Computed values

CdZr(AsO4)2 (I-4m2) by HSE06 → calculated minimum direct band gap 5.57 eV, density 5.45 g cm⁻³, decomposition energy ΔE_d (compound minus competing phases) 33 meV/atom